Calculated properties

clean (2×2)-reconstructed GaAs(111)B surface, reaction GaCl3(g) → GaCl2* + Cl* (dissociative adsorption) at two atoms of one trimer (bare As and bare As), 1.66 nm² cell by HSE06-D3(BJ)//r2SCAN+rVV10 (remark: r2SCAN+rVV10 missed its lab check on barriers) => energy barrier measured from the adsorbed state 1.33 eV, E_TS relative to separated reactants 0.21 eV, reverse barrier 0.84 eV